[PBEsol+SOC] 1T-manganese diselenide: net magnetic moment μ = 0.97 μB per atom [lab value: MnSe2 (P-3m1): saturation moment per atom = 1.3 μB (monolayer, film, approximate, MBE-grown on GaSe-seeded GaAs)]
[LDA] MnGe [P213], at 15 GPa: net magnetic moment μ = 0.93 μB per atom [lab value: MnGe (B20, P213) at ambient pressure: saturation moment per atom = 0.95 μB (in a saturating field, 5 K, approximate; field-induced technical saturation above about 13 T, helimagnet, magnetization curves)]
[HISS] Cu3Ti [Pm-3m, cubic]: net magnetic moment μ = 0.65 μB per atom
[rVV10] Cu3GaTi2 [P4/mmm, tetragonal]: net magnetic moment μ = 0.16 μB per atom
[HSE06] CaRuO4 [I41/a], +1% biaxial strain in the (001) plane: net magnetic moment μ = 0.00 μB per atom
[HSE06] HgMn3Te4 [P1, triclinic], ε_[010] = +1.5%, uniaxial: net magnetic moment μ = 0.00 μB per atom
[r2SCAN] CoNiRuW [Pmmm, orthorhombic], +3% biaxial strain in (001), no Poisson relaxation: net magnetic moment μ = 0.35 μB per atom
[optB88-vdW] MnCuZn6 [P4/mmm]: net magnetic moment μ = 0.36 μB per atom